Simulation summary

According to RPBE//rev-vdW-DF2, an adlayer of acac on Al-terminated θ-CuAl2(001) (1.46 nm² cell, acac: acetylacetonate) (remark: not checked against measurements; the surface itself rearranges) has an adlayer formation energy per adsorbate at 1.4 nm⁻², from CH4(g), H2O(g) and H2(g) of 4.65 eV, an adlayer formation energy per adsorbate at 2.7 nm⁻², from CH4(g), H2O(g) and H2(g) of 4.87 eV, an adlayer formation energy per adsorbate at 3.4 nm⁻², from CH4(g), H2O(g) and H2(g) of 5.42 eV and an adlayer formation energy per adsorbate at 4.1 nm⁻², from CH4(g), H2O(g) and H2(g) of 5.93 eV.
At the optB88-vdW//rev-vdW-DF2 level, an adsorbed layer of CHC on Al-terminated Al3Ta(110) (supercell area of 1.4 nm²) (remark: not checked against measurements; the surface itself rearranges) shows a mean reaction energy per adsorbate for forming the adlayer from CH4(g) and H2(g), at 2.9 nm⁻² of 3.06 eV, a mean reaction energy per adsorbate for forming the adlayer from CH4(g) and H2(g), at 4.3 nm⁻² of 3.03 eV and a mean reaction energy per adsorbate for forming the adlayer from CH4(g) and H2(g), at 7.2 nm⁻² of 3.15 eV.
According to optB88-vdW//rev-vdW-DF2, an adlayer of atomic Cl on Ni/Si-terminated NiSi(111) (1.16 nm² cell) (remark: not checked against measurements; the surface itself rearranges; may be far too high, as forms that rebuild the surface were set aside) has an adsorbate formation energy averaged over the layer, 12.1 nm⁻², with the chemical potential set by Cl2(g) of -1.41 eV.
At the r2SCAN+rVV10//rev-vdW-DF2 level, an adlayer of TiCp on Si-terminated C49-TiSi2(021) (axes a < c < b) (supercell area of 1.36 nm²) (remark: not checked against measurements; lies above a mixture of thinner and denser layers in rev-vdW-DF2; may be too high, as it was run without spin) shows a mean reaction energy per adsorbate for forming the adlayer from Ti(s), CH4(g) and H2(g), at 3.7 nm⁻² of 4.29 eV.
According to optB88-vdW//rev-vdW-DF2, atomic silicon overlayer on the ruthenium (10-15) surface (supercell area of 1.35 nm²) has a mean reaction energy per adsorbate for forming the adlayer from SiH4(g) and H2(g), at 0.7 nm⁻² of -2.13 eV, a mean reaction energy per adsorbate for forming the adlayer from SiH4(g) and H2(g), at 3.0 nm⁻² of -1.97 eV, a mean reaction energy per adsorbate for forming the adlayer from SiH4(g) and H2(g), at 5.9 nm⁻² of -1.80 eV, a mean reaction energy per adsorbate for forming the adlayer from SiH4(g) and H2(g), at 7.4 nm⁻² of -1.68 eV, a mean reaction energy per adsorbate for forming the adlayer from SiH4(g) and H2(g), at 8.9 nm⁻² of -1.55 eV and a mean reaction energy per adsorbate for forming the adlayer from SiH4(g) and H2(g), at 11.8 nm⁻² of -1.33 eV.
According to rev-vdW-DF2, SiCl adsorbed on Ir(111) (supercell area of 1.03 nm²) (remark: at best metastable in rev-vdW-DF2) has an adlayer formation energy per adsorbate at 10.7 nm⁻², from SiH4(g), HCl(g) and H2(g) of -2.16 eV.
At the r2SCAN+rVV10//rev-vdW-DF2 level, the Mo(321) surface with a cyclopentadienyl adlayer (supercell area of 1.67 nm²) (remark: not checked against measurements; a forced packing, past saturation) shows a mean reaction energy per adsorbate for forming the adlayer from CH4(g) and H2(g), at 4.8 nm⁻² of 5.08 eV and a mean reaction energy per adsorbate for forming the adlayer from CH4(g) and H2(g), at 5.4 nm⁻² of 5.61 eV.
According to r2SCAN+rVV10//rev-vdW-DF2, CH3C adsorbed on Si-terminated tetragonal WSi2(112) (supercell area of 1.24 nm²) (remark: not checked against measurements) has a mean reaction energy per adsorbate for forming the adlayer from CH4(g) and H2(g), at 0.8 nm⁻² of 1.51 eV, a mean reaction energy per adsorbate for forming the adlayer from CH4(g) and H2(g), at 3.2 nm⁻² of 1.58 eV and a mean reaction energy per adsorbate for forming the adlayer from CH4(g) and H2(g), at 4.8 nm⁻² of 1.78 eV.
At the r2SCAN+rVV10//rev-vdW-DF2 level, an adlayer of acac on Si-terminated MnP-type RhSi(011) (axes b < a < c) (1.58 nm² cell, acac: acetylacetonate) (remark: not checked against measurements; the surface itself rearranges) shows an adlayer formation energy per adsorbate at 5.1 nm⁻², from CH4(g), H2O(g) and H2(g) of 5.20 eV.
According to rev-vdW-DF2, an adlayer of iPr-amd on Ni(111) (1.32 nm² cell, iPr-amd: N,N'-diisopropylacetamidinate) (remark: not checked against measurements) has an adlayer formation energy per adsorbate at 0.8 nm⁻², from CH4(g), NH3(g) and H2(g) of 5.38 eV, an adlayer formation energy per adsorbate at 1.5 nm⁻², from CH4(g), NH3(g) and H2(g) of 5.44 eV and an adlayer formation energy per adsorbate at 2.3 nm⁻², from CH4(g), NH3(g) and H2(g) of 6.28 eV.
At the r2SCAN+rVV10//rev-vdW-DF2 level, an adlayer of acac on Si-terminated CoSi2(111) (1.49 nm² cell, acac: acetylacetonate) (remark: not checked against measurements; the surface itself rearranges; the thin slab's top layer has slid) shows an adlayer formation energy per adsorbate at 4.7 nm⁻², from CH4(g), H2O(g) and H2(g) of 5.14 eV and an adlayer formation energy per adsorbate at 5.4 nm⁻², from CH4(g), H2O(g) and H2(g) of 5.47 eV.
According to rev-vdW-DF2, O/MoSi2(10-11) (atomic adlayer, Si-terminated hexagonal-phase substrate) (supercell area of 1.07 nm²) (remark: not checked against measurements; lies above a mixture of thinner and denser layers in rev-vdW-DF2) has an adsorbate formation energy averaged over the layer, 3.7 nm⁻², with the chemical potential set by O2(g) of -3.54 eV and an adsorbate formation energy averaged over the layer, 9.4 nm⁻², with the chemical potential set by O2(g) of -3.65 eV.
According to rev-vdW-DF2, the Me-amd/Rh(111) adlayer system (1.57 nm² cell, Me-amd: N,N'-dimethylacetamidinate) (remark: not checked against measurements) has an adlayer formation energy per adsorbate at 0.6 nm⁻², from CH4(g), NH3(g) and H2(g) of 2.91 eV, an adlayer formation energy per adsorbate at 1.3 nm⁻², from CH4(g), NH3(g) and H2(g) of 2.96 eV, an adlayer formation energy per adsorbate at 1.9 nm⁻², from CH4(g), NH3(g) and H2(g) of 3.00 eV, an adlayer formation energy per adsorbate at 2.5 nm⁻², from CH4(g), NH3(g) and H2(g) of 3.02 eV, an adlayer formation energy per adsorbate at 3.2 nm⁻², from CH4(g), NH3(g) and H2(g) of 3.17 eV and an adlayer formation energy per adsorbate at 3.8 nm⁻², from CH4(g), NH3(g) and H2(g) of 3.42 eV.
According to rev-vdW-DF2, an adlayer of Al(CH3) on Co(0001) (0.85 nm² cell) (remark: not checked against measurements) has a mean reaction energy per adsorbate for forming the adlayer from Al(s), CH4(g) and H2(g), at 9.4 nm⁻² of -0.51 eV and a mean reaction energy per adsorbate for forming the adlayer from Al(s), CH4(g) and H2(g), at 10.6 nm⁻² of -0.36 eV.
At the rev-vdW-DF2 level, a layer of zirconium atoms adsorbed on the silicon-terminated (021) face of ZrSi2 (indexed with c < a < b) (supercell area of 0.92 nm²) (remark: not checked against measurements; the surface itself rearranges; at best metastable in rev-vdW-DF2; may be far too high, as forms that rebuild the surface were set aside) shows a mean formation energy per adsorbate at 13.1 per nm², against Zr(s) of -0.02 eV.
At the rev-vdW-DF2 level, CH3O adsorbed on N/Ti-terminated TiN(100) (supercell area of 1.07 nm²) (remark: not checked against measurements; the surface itself rearranges; a forced packing, past saturation) shows an adlayer formation energy per adsorbate at 12.1 nm⁻², from CH4(g), H2O(g) and H2(g) of 0.77 eV.
According to optB88-vdW//rev-vdW-DF2, the Si-terminated IrSi(011) surface with adsorbed O atoms (lattice axes b < a < c) (supercell area of 1.57 nm²) (remark: not checked against measurements; the surface itself rearranges; at best metastable in rev-vdW-DF2; may be far too high, as forms that rebuild the surface were set aside) has an adsorbate formation energy averaged over the layer, 12.7 nm⁻², with the chemical potential set by O2(g) of -2.48 eV, an adsorbate formation energy averaged over the layer, 13.3 nm⁻², with the chemical potential set by O2(g) of -2.49 eV and an adsorbate formation energy averaged over the layer, 15.3 nm⁻², with the chemical potential set by O2(g) of -2.06 eV.
At the r2SCAN+rVV10//rev-vdW-DF2 level, N adatom overlayer on Al/Ir-terminated IrAl(110) (supercell area of 1.02 nm²) (remark: not checked against measurements; the surface itself rearranges) shows an adsorbate formation energy averaged over the layer, 5.9 nm⁻², with the chemical potential set by N2(g) of 0.10 eV and an adsorbate formation energy averaged over the layer, 11.7 nm⁻², with the chemical potential set by N2(g) of 0.27 eV.
At the rev-vdW-DF2 level, an adlayer of CHC on Si-terminated PtSi(011) (axes b < a < c) (1.58 nm² cell) (remark: not checked against measurements; the surface itself rearranges) shows a mean reaction energy per adsorbate for forming the adlayer from CH4(g) and H2(g), at 7.6 nm⁻² of 3.86 eV, a mean reaction energy per adsorbate for forming the adlayer from CH4(g) and H2(g), at 10.1 nm⁻² of 4.06 eV and a mean reaction energy per adsorbate for forming the adlayer from CH4(g) and H2(g), at 10.8 nm⁻² of 4.10 eV.
According to optB88-vdW//rev-vdW-DF2, an adlayer of atomic Br on Al-terminated γ-TiAl(110) (1.37 nm² cell) (remark: not checked against measurements; the surface itself rearranges; at best metastable in rev-vdW-DF2; may be far too high, as forms that rebuild the surface were set aside) has an adsorbate formation energy averaged over the layer, 9.5 nm⁻², with the chemical potential set by Br2(g) of -1.87 eV.
At the r2SCAN+rVV10//rev-vdW-DF2 level, an adlayer of TiCp on Al-terminated Al3Ti(110) (1.87 nm² cell) (remark: not checked against measurements) shows a mean reaction energy per adsorbate for forming the adlayer from Ti(s), CH4(g) and H2(g), at 0.5 nm⁻² of 4.29 eV.
According to r2SCAN+rVV10//rev-vdW-DF2, adsorbed layer of Cl atoms on Al-terminated RuAl(100) (supercell area of 1.07 nm²) (remark: not checked against measurements) has an adsorbate formation energy averaged over the layer, 11.2 nm⁻², with the chemical potential set by Cl2(g) of -2.07 eV.
At the r2SCAN+rVV10//rev-vdW-DF2 level, a layer of adsorbed (CH3)3CN on β-Mo2N(001) with mixed Mo/N termination (supercell area of 1.62 nm²) (remark: not checked against measurements) shows an adlayer formation energy per adsorbate at 0.6 nm⁻², from CH4(g), NH3(g) and H2(g) of 1.68 eV, an adlayer formation energy per adsorbate at 1.2 nm⁻², from CH4(g), NH3(g) and H2(g) of 1.68 eV, an adlayer formation energy per adsorbate at 1.9 nm⁻², from CH4(g), NH3(g) and H2(g) of 1.70 eV, an adlayer formation energy per adsorbate at 2.5 nm⁻², from CH4(g), NH3(g) and H2(g) of 1.91 eV, an adlayer formation energy per adsorbate at 3.1 nm⁻², from CH4(g), NH3(g) and H2(g) of 2.04 eV and an adlayer formation energy per adsorbate at 3.7 nm⁻², from CH4(g), NH3(g) and H2(g) of 2.11 eV.
According to optB88-vdW//rev-vdW-DF2, an adlayer of acac on Al/Co-terminated CoAl(110) (1.6 nm² cell, acac: acetylacetonate) (remark: not checked against measurements; the surface itself rearranges) has an adlayer formation energy per adsorbate at 3.8 nm⁻², from CH4(g), H2O(g) and H2(g) of 4.00 eV.